ordered In0.125Al0.875N (Cm, #8), lithium on the aluminum site (Li_Al), ordered compound, not a random alloy, Wyckoff site 2a, 4 × N at d_avg = 1.91 Å, Δμ_i = 0 for every element i (relative to the pure element) by HSE06 hybrid DFT (remark: a lower state may be missing; not checked against measurements) -> ΔH_f (E_F = E_VBM + E_g/2) 4.21 eV, ground-state defect charge for E_F − E_V = E_g/2 -2 e, defect formation energy of the +4 charge state for E_F at the valence band edge 5.29 eV, defect formation energy of the 0 charge state for E_F at the valence band edge 6.26 eV, defect formation energy of the -1 charge state for E_F at the valence band edge 7.13 eV, defect formation energy of the -2 charge state for E_F at the valence band edge 8.75 eV
amorphous InGaZnO4 (cooled at 3 K/ps), In atom (bonded to 6 O; 3.37 Å from the defect) at interstitial H (charge +1; as a hydroxyl; nearest metals Ga at 2.5 Å, In at 2.7 Å, Ga at 2.9 Å, In at 3.1 Å and Zn at 3.1 Å) by r2SCAN meta-GGA (remark: such values missed their lab check, which had only other elements; a learned potential made the glass) -> indium-115 quadrupolar coupling C_Q -227 MHz, EFG tensor asymmetry 0.89
amorphous indium gallium zinc oxide with an atomic ratio of In:Ga:Zn = 2:1:3, O atom (of a hydroxyl; neighbours Zn at 1.99 Å (which has 4 O), Zn at 2.13 Å (4 O), Zn at 2.16 Å (5 O); H at 0.987 Å; 0.99 Å from the defect) at interstitial H (charge +1; as a hydroxyl; nearest metals Zn at 2.3 Å, Zn at 2.5 Å, Zn at 2.5 Å, Zn at 2.6 Å and Ga at 2.8 Å) by HSE06 ΔSCF on r2SCAN geometries (remark: a learned potential made the glass; without the cell's charged background, about 0.2 eV higher per unit of positive charge) -> XPS chemical shift ΔE_b of the O 1s level relative to its mean in the defect-free film 1.47 eV
hydroxylated bixbyite In2O3(111), with 3.4 bridging OH per nm², surface In atom (bonded to 5 O; 1.4 Å below the adsorbate-free surface's top heavy atom) beside reacted HCl (split into Cl (on In) and H (on O)), coverage 0.56 per nm² by r2SCAN+rVV10 (remark: other products may be lower) -> shortest In-O bond distance 2.13 Å, longest In–O bond length 2.25 Å
SiO2(101) (α-cristobalite, 4.9 single silanols/nm²), band of the O-H stretch of hydrogen-bonded OH bonded to Hf and Si (one mode per cell) at the reacting site before the step O-HfCl3* + H2O2 → O-HfCl2(OOH)* + HCl (earlier: HfCl4 binds at O-H and loses Cl as HCl), in-plane cell area of 1.6 nm² by rev-vdW-DF2 (remark: such values missed their lab check in r2SCAN+rVV10) -> harmonic wavenumber 3392 cm^-1
S-doped 4H-SiC (P6₃mc, 1.3×10²¹ cm⁻³, 2.78% of Si sites substituted), neutral dopants in a periodic supercell, hexagonal site with 4 C neighbours, lattice fixed at the undoped host's r2SCAN values, site symmetry m, without spin-orbit coupling by HSE06 on r2SCAN geometries (remark: not checked against measurements; another form is close in energy, and other methods may prefer it) -> ratio of doped to pristine conduction band velocity where E_F would lie with one electron per dopant, corrected for the array's zone folding 0.98, Bloch spectral weight of the unfolded CB where E_F would lie if each dopant donated one electron 74 %, S-projected weight of the conduction band at the E_F expected for one electron per dopant 3.7 %, contribution of the replaced host atom to the conduction band before doping, at the Fermi level for one electron per dopant 1.9 %
reaction AlH3(N(CH3)3)* → AlH3* + N(CH3)3* on Al-terminated θ-CuAl2(001) precovered with 6.2 I per nm², in-plane cell area 1.46 nm² by RPBE//rev-vdW-DF2 (remark: the layer rearranges into a higher form than its reference, and a lower one may exist; the surface itself rearranges; no saddle, and the path may rise further; the reactant is unbound in this method, so this means little) -> E_max(proposed path) − E(adsorbed reactant) 0.43 eV
α-Al2O3 (R-3c, #167), platinum on the aluminum site (Pt_Al), off-site Pt, q = -3, direction-averaged, carrier scattering not included by PBEsol (partly with r2SCAN force constants) + T-matrix and Boltzmann transport (remark: the same calculation in r2SCAN missed its lab check on dopants that give free carriers; the defect's scattering is probably a little low; may not be converged in the phonon mesh) -> lattice thermal conductivity at 300 K for a defect concentration of 1 × 10¹⁷ cm⁻³ 36.4 W/(m·K), 300 K lattice thermal conductivity at a defect density of 1E18 cm-3 35.8 W/(m·K), 300 K lattice thermal conductivity at a defect density of 1E19 cm-3 31.6 W/(m·K), κ_ph (T = 300 K, N_def = 1 × 10²⁰ cm⁻³) 18.6 W/(m·K)
monoclinic HfO2 (P21/c), Ti on Hf's site next to interstitial H, net spin 0 μB at charge +1 and 1 μB at charge 0, in a metastable form at charge +1 by r2SCAN meta-GGA (remark: such energies were too low in their lab check) -> vertical PL energy, conduction band electron captured by the defect at q = +1 0.78 eV, vertical optical ionization energy, electron to the conduction band, initial charge state 0 2.63 eV
S_Si close to the SiO2–Si(001) interface, in the silicon, 4.0 Å away from interface 1 by TASK (remark: one site in one model; the same calculation in HSE06 missed its lab check) -> (+1/0) charge transition level above the Si VBM 0.78 eV
the reaction Ru(dmbd)(CO)3* → Ru(CH3C(CH)C(CH2)CH3)(CO)3* + H* on Ru(10-15) precovered with 5.9 CO per nm², 1.69 nm² cell, dmbd: 2,3-dimethylbutadiene by rev-vdW-DF2 (remark: this method missed its lab check on clean surfaces' barriers; the clean surface was searched harder than the layer) -> ΔE_TS relative to the clean surface (gas-phase reference for both) 0.62 eV
an O vacancy near the interface of amorphous La2O3 on amorphous SiO2, 4.1 Å into the amorphous La2O3 from interface 1, at a site bonded to 4 La by TASK (remark: one site in one model; a nearby site is lower; a lower state of another sort isn't counted; not converged with the cell's size; a lower structure may be missing; the same calculation in HSE06 missed its lab check) -> effective correlation energy U_eff at charge state +1 0.99 eV